Task: estimate the r²SCAN+rVV10 result for the (110) zircon-type CrCaO4 surface (5.2 Å thin film) (remark: doubtful).
Answer: surface formation energy 0.65 J m-2